First-principles data

[r2SCAN+rVV10] NbP2Se7 (C2/m), no spin: density = 4.26 g/cm³, cohesive energy = 3.58 eV/atom
[r2SCAN meta-GGA] tetragonal Fe-Ir-Cd compound Fe3IrCd (P4/nmm): density = 11.15 g/cm³, energy above competing phases = 92 meV/atom, cohesive energy = 4.48 eV/atom, states at Fermi level = 0.50 per eV per atom